{"compound": "Ni2Zn11", "space_group": "I-43m", "method": "r2SCAN", "mass density [g/cm^3]": 8.11, "ΔE vs. competing phases [meV atom⁻¹]": -16, "E_coh [eV per atom]": 2.11, "N(EF) [per eV per atom]": 0.13}
{"compound": "BaAu3Bi3", "space_group": "P6_3/m, hexagonal", "method": "r2SCAN", "mass density [g/cm^3]": 11.23, "ΔE vs. competing phases [meV atom⁻¹]": 22, "E_coh [eV per atom]": 3.13, "N(EF) [per eV per atom]": 0.26}
{"compound": "Mg3Ni4Si4", "space_group": "Immm, orthorhombic", "method": "r2SCAN", "mass density [g/cm^3]": 4.60, "ΔE vs. competing phases [meV atom⁻¹]": 62, "E_coh [eV per atom]": 4.23, "N(EF) [per eV per atom]": 0.36}
{"compound": "Ti3Cu4", "space_group": "I4/mmm, tetragonal", "method": "r2SCAN", "mass density [g/cm^3]": 6.89, "ΔE vs. competing phases [meV atom⁻¹]": -3, "E_coh [eV per atom]": 4.36, "N(EF) [per eV per atom]": 0.35}
{"compound": "YCrO4", "space_group": "I41/a", "method": "r2SCAN", "mass density [g/cm^3]": 4.84, "ΔE vs. competing phases [meV atom⁻¹]": 12, "E_coh [eV per atom]": 5.99}
{"compound": "CaNb2O6", "space_group": "P2_1/c, monoclinic", "method": "r2SCAN", "mass density [g/cm^3]": 4.78, "ΔE vs. competing phases [meV atom⁻¹]": -31, "E_coh [eV per atom]": 6.68, "experimental value": "CaNb2O6 (Pbcn): density = 4.72 g/cm³"}
{"compound": "PbNb2O6", "space_group": "Pnma, orthorhombic", "method": "r2SCAN", "mass density [g/cm^3]": 6.72, "ΔE vs. competing phases [meV atom⁻¹]": 6, "E_coh [eV per atom]": 6.24, "experimental value": "PbNb2O6 (phase not stated): density = 6.6 g/cm³ (298 K)"}
{"compound": "SrCoGe2O6", "space_group": "C2/c", "method": "r2SCAN+U", "mass density [g/cm^3]": 5.11, "ΔE vs. competing phases [meV atom⁻¹]": -5}